At the r2SCAN+D3(BJ) level, BaSr5S3I6 [Cm] shows a formation energy from the elements of -2.31 eV per atom.
At the MS1 level, AgCu4 [C2/m] (remark: doubtful: it includes the strain energy of another functional's geometry) shows a formation energy from the elements of 0.07 eV per atom.
At the PET-OMat-S (machine-learned potential) level, La3RuTe [C2/m] shows a formation energy from the elements of -0.73 eV per atom.
At the PBEsol level, AgLiCdSiSe2S2 [P1] shows a formation energy from the elements of -0.64 eV per atom.
In the lab, PbO (phase not stated) shows a formation enthalpy of -1.1262 eV/atom (298.15 K). According to GAM, lead(II) oxide [P212121] (remark: doubtful: it includes the strain energy of another functional's geometry) has a formation energy from the elements of -0.94 eV per atom.
At the HSE06 level, CuNiV2O7 [Cc] shows a formation energy from the elements of -1.97 eV per atom.
According to r2SCAN+D3(BJ), a sheet of Ga6Te5Se [Cm] (1 layer) has a formation energy from the elements of -0.39 eV per atom.
At the r2SCAN+SOC level, La2BiS [R-3m] (remark: doubtful: it includes the strain energy of another functional's geometry) shows a formation energy from the elements of -1.81 eV per atom.
At the r2SCAN level, Zr3NO [R-3] shows a formation energy from the elements of -1.96 eV per atom.
According to PET-OMat-S (machine-learned potential), VTa3NbC5 [R3m] has a formation energy from the elements of -0.56 eV per atom.
At the HSE06 level, Ba3Lu4O9 [R3] shows a formation energy from the elements of -3.34 eV per atom.
According to PET-MAD-S 1.6 (machine-learned potential), NbWSnS6 [Cm] (remark: doubtful: it includes the strain energy of another functional's geometry) has a formation energy from the elements of -0.71 eV per atom.
According to MACE-MPA-0 (machine-learned potential), Hf4O [Fdd2] has a formation energy from the elements of -1.17 eV per atom.
At the r2SCAN level, LaSn2O6 [I-42m] shows a formation energy from the elements of -2.06 eV per atom.
At the LDA level, CaIrAlGa5 [P4mm] (remark: doubtful: it includes the strain energy of another functional's geometry) shows a formation energy from the elements of -0.36 eV per atom.
At the LDA level, BaIrPdIn2 [P4/nmm] (remark: doubtful: it includes the strain energy of another functional's geometry) shows a formation energy from the elements of -0.40 eV per atom.
According to PET-OMAD-S (machine-learned potential), Ru2AlSi [P4/mmm] has a formation energy from the elements of -0.75 eV per atom.
According to rVV10, a nanosheet of ScBr2I [C2/m] (1 layer) has a formation energy from the elements of -1.81 eV per atom.
According to PET-OMAD-S (machine-learned potential), AuInSn [P42/mmc] has a formation energy from the elements of -0.20 eV per atom.
According to BEEF-vdW, Ni2GaP [P21/c] (remark: doubtful: it includes the strain energy of another functional's geometry) has a formation energy from the elements of -0.42 eV per atom.
According to HSE06, MgCu3Zn2 [P63/mmc] (remark: doubtful: it includes the strain energy of another functional's geometry) has a formation energy from the elements of -0.10 eV per atom.
At the LDA level, Ti3Pt3Ge2Si [P-62m] (remark: doubtful: it includes the strain energy of another functional's geometry) shows a formation energy from the elements of -0.88 eV per atom.
At the PBEsol level, Sr3Pd2Sn3 [C2/m] shows a formation energy from the elements of -0.71 eV per atom.
At the PBEsol level, Ba2Cu6P3 [P-62m] shows a formation energy from the elements of -0.45 eV per atom.